aluminum nitride (space group No. 160), hole transport; r2SCAN+SOC; highest power factor normalised by the relaxation time at room temperature 17 ×10¹⁰ W/(m K² s); highest power factor normalised by the relaxation time at 600 K 41 ×10¹⁰ W/(m K² s)
Ag1 Au2 In2 (space group No. 127); r2SCAN meta-GGA; main component Vzz of the EFG tensor at Au 8.18 ×10²¹ V/m²; ηQ(Au) 0.57; abs(CQ) for Au 108 MHz; position of the highest-frequency peak in the gold NQR spectrum 57.0 MHz
CeInOSe2 (space group P4/nmm); r2SCAN meta-GGA; main component Vzz of the EFG tensor at In -12.3 ×10²¹ V/m²; ηQ(In) 0.01; abs(CQ) for In 229 MHz; position of the highest-frequency peak in the indium NQR spectrum 38.2 MHz; main component Vzz of the EFG tensor at O 0.52 ×10²¹ V/m²; ηQ(O) 0.17
Co4 Sc1 Ti3 (space group No. 123); r2SCAN+SOC; local orbital moment on Sc for spin quantisation along the c axis -0.008 Bohr magnetons; orbital moment μL of Sc for spins parallel to the a axis -0.008 Bohr magnetons
Y3Co3Al (space group Cmcm); r2SCAN+SOC; MAE density 0.20 MJ/m³; E_MCA 0.057 meV per magnetic atom; μ₀H_K 2.2 T; dimensionless magnetic hardness (κ) 2.18; upper bound on (BH)_max 10 kJ/m³
Eu3Os2O10 (space group C2/m); r2SCAN meta-GGA; main component Vzz of the EFG tensor at Os 28.0 ×10²¹ V/m²; ηQ(Os) 0.19; abs(CQ) for Os 582 MHz; position of the highest-frequency peak in the osmium NQR spectrum 293 MHz
SnS on BiClTe; r2SCAN+rVV10 with HSE06 band edges (remark: this method failed a lab check: barrier for holes); valence-band offset (BiClTe minus SnS) -0.758 eV
Ag2 Ba1 Ge1 S4 (space group No. 23); r2SCAN meta-GGA; Ge rms displacement from equilibrium along a, ⟨u_a²⟩^(1/2), at 298 K 0.092 angstrom; Ge rms displacement from equilibrium along b, ⟨u_b²⟩^(1/2), at 298 K 0.099 angstrom; 298 K rms displacement ⟨u_c²⟩^(1/2) of germanium atoms 0.102 angstrom; S rms displacement from equilibrium along a, ⟨u_a²⟩^(1/2), at 298 K 0.106 angstrom; S rms displacement from equilibrium along b, ⟨u_b²⟩^(1/2), at 298 K 0.111 angstrom; 298 K rms displacement ⟨u_c²⟩^(1/2) of sulfur atoms 0.121 angstrom